{"formula": "Nb48 Ni1 Si15", "sg": "P1", "xc": "r2SCAN", "heat of formation [eV per atom]": -0.45}
{"formula": "2H-MoS₂", "xc": "r2SCAN+D4", "density ρ [g/cm³]": 4.88, "decomposition energy (negative if stable) [meV/atom]": -255, "experiment": "density 5.06 g/cm³ (hexagonal, molybdenite, 288 K)"}
{"formula": "Cu2BeGeS4", "sg": "I-42m", "xc": "HSE06", "energy cost of the most favourable interchange of two atoms of different species [eV]": 0.23}
{"formula": "Bi3 Lu1 Pr2", "sg": "P-3m1", "xc": "r2SCAN+rVV10", "remark": "4f moments left out", "total magnetic moment per atom [μB per atom]": 0.00}
{"formula": "(102) Ag1 Cu2 Sb1 Te4 surface", "sg": "I-42m", "xc": "r2SCAN", "E_vac − E_F [eV]": 5.18}
{"formula": "BaBS3", "sg": "P1", "case": "(101) surface", "xc": "r2SCAN+rVV10", "surface energy σ [J m-2]": 0.47}
{"formula": "LuAlO3", "sg": "Pnma", "case": "(100) surface, atoms: as cut", "xc": "r2SCAN+rVV10", "ionization potential (semilocal DFT) [eV]": 8.08, "semilocal EA [eV]": 1.34}
{"formula": "Sb1 Se4 Te1", "sg": "P2/m", "xc": "PBEsol", "density ρ [g/cm³]": 6.00, "decomposition energy (negative if stable) [meV/atom]": 33, "total density of states (TDOS) at E_F [per eV per atom]": 0.34}
{"formula": "P4 Si1 Sn1 Zn2", "sg": "I-4", "case": "In incorporated on the Si sublattice (InSi)", "xc": "the study of a defect (r2SCAN, against HSE06's band edges)", "formation energy of the defect with the Fermi level at mid-gap, under growth conditions that favour it [eV]": 0.33, "defect formation energy at mid-gap on the lowest-energy site under the most favorable growth conditions [eV]": 0.33}
{"formula": "Al1 O3 V1", "sg": "R-3", "xc": "HSE06", "heat of formation [eV per atom]": -2.94}
{"formula": "O3 Pa1 Tl1", "sg": "Pm-3m", "xc": "a search for surface states (r2SCAN)", "calculated extent of unoccupied surface states into the band gap [eV]": 0.00, "calculated intrusion of filled surface bands into the bulk gap [eV]": 0.00, "calculated combined extension of occupied and unoccupied surface states into the gap [eV]": 0.00}
{"formula": "CaCu2S2", "sg": "P-3m1", "xc": "the study of doping limits (r2SCAN+rVV10, against HSE06's band edges)", "n-type doping limit below the conduction band minimum [eV]": 1.577, "p-type pinning level E_pin − E_VBM [eV]": -0.55}
{"formula": "(10-12) hexagonal RhB surface", "xc": "r2SCAN", "remark": "on (10−12), nearest to B and Rh", "dissociation barrier of adsorbed H₂O (r2SCAN) [eV]": 0.54, "DFT-r2SCAN energy of side-by-side H₂O dissociation products [eV]": -1.08, "r2SCAN transition-state energy for H₂O dissociation [eV]": -0.025}
{"formula": "Fe8Co2Ga", "sg": "C2/m", "xc": "r2SCAN", "total magnetic moment per atom [μB per atom]": 2.27}
{"formula": "Nb4 O15 Ra5", "sg": "P-3m1", "xc": "r2SCAN+rVV10", "density ρ [g/cm³]": 8.08, "decomposition energy (negative if stable) [meV/atom]": -48, "cohesive energy [eV per atom]": 6.45}
{"formula": "Mg2 Mn1 O6 W1", "sg": "P-1", "xc": "r2SCAN+U", "maximum local magnetic moment [μB]": 4.12, "magnetic polarization J [T]": 0.00, "magnetic energy difference ΔE = E_other − E_FM (lowest-energy other order) [meV per magnetic atom]": -2}